Simulation summary

We ran DFT-r2SCAN on iridium interstitial in amorphous Si4O5N2 (charge state q = 0, arithmetic mean over cells) (remark: a learned potential made the glass) and found that its Bader net charge q_B of Ir at the top of the migration barrier is -0.12 e, its transition-state total magnetic moment for migration is 1 μ_B, its d_NN(Ir) at the migration transition state is 2.04 Å and its distortion energy of the amorphous matrix at the saddle point for migration is 2.62 eV.